compound & system & theory & remark & result \\
\hline
breakdown of CH$_3$CO* into CH$_3$* and CO* on an Ru(0001) surface carrying a preadsorbed O layer of 13.8 atoms per nm² & 1.02 nm² surface supercell & harmonic transition-state theory on r2SCAN+rVV10//rev-vdW-DF2 & the same calculation in rev-vdW-DF2 missed its lab check on clean surfaces' barriers; the layer rearranges into a higher form than its reference, and a lower one may exist & log10 of the forward rate constant in s⁻¹ (200 °C) 0.3; log10 of the forward rate constant in s⁻¹ (300 °C) 2.4; log10 of the forward rate constant in s⁻¹ (400 °C) 3.9; log10 of the backward rate constant in s⁻¹ (300 °C, per site at unit coverages) 5.7 \\
surface reaction HI* + O* → OH* + I* on the Mo(321) surface & - & harmonic transition-state theory on r2SCAN+rVV10//rev-vdW-DF2 & the same calculation in rev-vdW-DF2 missed its lab check on barriers & log10 of the forward rate constant in s⁻¹ (200 °C, per site at unit coverages) 11.9; log10 of the forward rate constant in s⁻¹ (300 °C, per site at unit coverages) 12.1; log10 of the forward rate constant in s⁻¹ (400 °C, per site at unit coverages) 12.2; log10 of the backward rate constant in s⁻¹ (300 °C, per site at unit coverages) -3.5 \\